According to r2SCAN+rVV10, the reaction O-Si(SiCl3)Cl(OH)* + H2O → O-Si(SiCl3)(OH)2* + HCl (co-reactant's ligand exchange; following O-H* + Si2Cl6 → O-Si(SiCl3)Cl2* + HCl and then O-Si(SiCl3)Cl2* + H2O → O-Si(SiCl3)Cl(OH)* + HCl; the grafted Si is bonded to one O of the surface; SiCl3 = trichlorosilyl) on α-cristobalite SiO2(101) at a hydroxyl coverage of 4.9 nm⁻² (one OH per silanol Si) (1.63 nm² cell) has a length of the newly formed Si–O bond in the product of 1.64 Å and a length of the newly formed H–O bond in the product of 0.98 Å.